{"formula": "β-InSe", "case": "2D slab, 2-layer slab", "xc": "HSE06@PBE", "ionization potential [eV]": 6.02}
{"formula": "(11-20)-oriented rhombohedral In3Ga2AsSb4 surface", "sg": "R3m, rhombohedral", "case": "film thickness 9.0 Å", "xc": "GGA-PBE", "ionization potential [eV]": 4.64}
{"formula": "BaSrHfZrO6", "sg": "I-4", "case": "(100) surface, 8.8 Å film", "xc": "GGA-PBEsol", "ionization potential [eV]": 5.77}
{"formula": "(11-20)-oriented rhombohedral CdGePAs surface", "sg": "R3m, rhombohedral", "case": "film thickness 8.2 Å", "xc": "GGA-PBEsol", "ionization potential [eV]": 5.08}
{"formula": "β-Si3N4", "sg": "P63/m", "case": "(0001) surface, 4.4 Å film", "xc": "HSE06@PBE", "ionization potential [eV]": 6.74}
{"formula": "(10-10)-oriented trigonal InGaAl2O6 surface", "sg": "P-3m1, trigonal", "case": "film thickness 11.0 Å", "xc": "GGA-PBEsol", "ionization potential [eV]": 5.96}
{"formula": "HfO2", "sg": "P42/nmc", "case": "(100) surface, 8.8 Å film", "xc": "revPBE", "ionization potential [eV]": 4.87}
{"formula": "HgZnTe2", "sg": "R3m", "case": "(11-20) surface, 8.8 Å film", "xc": "HSE", "ionization potential [eV]": 5.48}
{"formula": "rhombohedral ordered In0.5Ga0.5S", "sg": "R3m, rhombohedral", "case": "2D slab, 1L nanosheet", "xc": "rev-vdW-DF2", "remark": "doubtful", "ionization potential [eV]": 6.73}
{"formula": "(10-10)-oriented trigonal Cd5MgS5Se surface", "sg": "P31m, trigonal", "case": "film thickness 18.6 Å", "xc": "r2SCAN+D3(BJ)-ATM", "ionization potential [eV]": 6.33}
{"formula": "Hg2SeTe", "sg": "R3m", "case": "(11-20) surface, 6.9 Å film", "xc": "r²SCAN", "ionization potential [eV]": 5.28}
{"formula": "(11-20)-oriented rhombohedral ScAlO3 surface", "sg": "R-3, rhombohedral", "case": "film thickness 10.2 Å", "xc": "GGA-PBE", "ionization potential [eV]": 6.36}
{"formula": "(11-20)-oriented rhombohedral ZnGaPS surface", "sg": "R3m, rhombohedral", "case": "film thickness 3.8 Å", "xc": "GGA-PBE", "ionization potential [eV]": 5.85}
{"formula": "Mg2ZnO3", "case": "(001) film, about 9 Å thick ({110} on the underlying cubic axes), with Ca for the outermost Mg", "xc": "LDA", "ionization potential [eV]": 3.10}
{"formula": "(0 1 0)-oriented monoclinic ordered Sn0.5Ge0.5Te surface", "sg": "Cm, monoclinic", "case": "film thickness 6.4 Å", "xc": "r²SCAN", "ionization potential [eV]": 4.57}
{"formula": "trigonal ordered InSe0.5S0.5", "sg": "P3m1, trigonal", "case": "2D slab, 1L nanosheet", "xc": "HSE06@PBE", "remark": "doubtful", "ionization potential [eV]": 6.78}
{"formula": "orthorhombic ordered W0.5Mo0.5O3", "sg": "Amm2, orthorhombic", "case": "2D slab, 2-layer slab", "xc": "r2SCAN+rVV10", "remark": "doubtful: the smearing may have much effect on the result", "ionization potential [eV]": 9.01}
{"formula": "(1 1 0)-oriented cubic AlP surface", "case": "film thickness 7.7 Å", "xc": "r²SCAN", "ionization potential [eV]": 6.06}
{"formula": "trigonal Sc2Ge2S5", "sg": "P-3m1, trigonal", "case": "2D slab, 2-layer slab", "xc": "GGA-PBE", "ionization potential [eV]": 6.05}
{"formula": "rhombohedral WSTe", "sg": "R3m, rhombohedral", "case": "2D slab, 2-layer slab", "xc": "PBE+D3(BJ)", "remark": "doubtful", "ionization potential [eV]": 3.08}
{"formula": "ScGaO3", "sg": "C2/m", "case": "(100) surface, 12.5 Å film", "xc": "GGA-PBEsol", "ionization potential [eV]": 6.51}
{"formula": "monoclinic W2MoS4Se2", "sg": "Cm, monoclinic", "case": "2D slab, 1L nanosheet", "xc": "rev-vdW-DF2", "ionization potential [eV]": 5.75}
{"formula": "monoclinic ordered Bi2S1.5Te1.5", "sg": "C2/m, monoclinic", "case": "2D slab, 2-layer slab", "xc": "r2SCAN+D4", "ionization potential [eV]": 5.55}
{"formula": "(10-10)-oriented wurtzite GaP surface", "case": "film thickness 13.4 Å", "xc": "GGA-PBE", "ionization potential [eV]": 5.24, "observed": "GaP (F-43m): ionisation energy = 6 eV (approximate)"}